Compound & Space group & Case & Method & Remark & Surface energy σ [J/m2] \\
\hline
(1 1 0) Sc15N17 surface & P4/mmm, No. 123 & - & r2SCAN+rVV10 & - & 1.47 \\
(1 1 2) NaAlSi2C3 surface & P4_2/mmc, No. 131 & - & r2SCAN & - & 1.08 \\
AlCrTa2O8 & Imm2 & (010) surface & r2SCAN & - & 1.10 \\
(1 1 1) Zr2AlSi surface & Amm2, No. 38 & - & r2SCAN & - & 1.79 \\
(11-21) Al2WO6 surface & P-31m, No. 162 & - & r2SCAN & - & 1.66 \\
(1 1 0) Ca3Sn2Se5 surface & I4/mmm, No. 139 & - & r2SCAN+rVV10 & - & 0.45 \\
(0 0 1) Cd3Al2Sn3As8 surface & P-42m, No. 111 & - & r2SCAN+rVV10 & - & 0.73 \\
(01-12) ZnGeTe2 surface & P3m1, No. 156 & - & r2SCAN+rVV10 & - & 0.49 \\
(11-22) CuBe3AlO5 surface & P6_3mc, No. 186 & - & PBEsol & may be polar & 1.84 \\
CaLaGe3 & Cmcm & (131) surface & PBEsol & - & 0.74 \\
(30-31) WRu6Si surface & P-6m2, No. 187 & - & r2SCAN & - & 2.66 \\
(1 0 2) Zn2BPN4 surface & I-4, No. 82 & - & r2SCAN & - & 2.06 \\
GaSnBi & I4mm & (001) surface & RPBE & - & 0.24 \\
(0 0 1) Ba6Ti5OS15 surface & C222_1, No. 20 & - & r2SCAN & - & 0.48 \\
(0 0 1) K3WS4 surface & Pnma, No. 62 & - & r2SCAN & - & 0.24 \\
(1 1 0) TiNiRh2 surface & Cmcm, No. 63 & - & r2SCAN & - & 2.36 \\
(1 1 -1) Na6Mg3Si4Se12 surface & P2, No. 3 & - & r2SCAN+rVV10 & - & 0.52 \\
CsCdZn3Ga3Al2Te3Se9 & P1 & (101) surface & r2SCAN+rVV10 & - & 0.54 \\
GaAlSiO5 & Pnma & (010) surface & r2SCAN & - & 0.77 \\
(0 2 -1) (NH4)3NaSn4F12 surface & P1, No. 1 & - & r2SCAN & - & 0.22 \\
(2 0 1) CsMgBi surface & Pnma, No. 62 & - & r2SCAN+rVV10 & - & 0.40 \\
(1 1 2) SnSi9 surface & P2/c, No. 13 & - & r2SCAN & - & 1.29 \\
(0 0 1) Ca3Ag8PdV16O48 surface & P4, No. 75 & - & r2SCAN & may be polar & 0.62 \\
(0 1 0) Zn23N16 surface & P1, No. 1 & - & r2SCAN & - & 0.99 \\